Simulation summary

W solute atom in the Σ9 (114)/[1-10] symmetric tilt GB of face-centred cubic Ir, Ir substitutional site, 0.8 Å off the boundary plane, 1 solute/1.25 nm²
functional: DFT (r2SCAN)
remark: this method missed its lab check
dopant or impurity segregation energy, bulk Ir substitutional site as zero (negative if trapped): -0.15 eV